Simulation summary

compound & symmetry & theory & net magnetic moment μ [Bohr magnetons per atom] \\
\hline
HgBeSe$_2$ & I$\bar{4}$2d, No. 122 & DFT-HSE06 & 0.0 \\
tetragonal Cu₂MgSiTe₄ & I4̄2m & DFT-r2SCAN & 0.0 \\
Bi$_2$CuAlS$_5$ & Cmc2$_1$, No. 36 & r²SCAN+rVV10 & 0.0 \\
CaMoFe & Cmcm & DFT-r2SCAN & 0.0 \\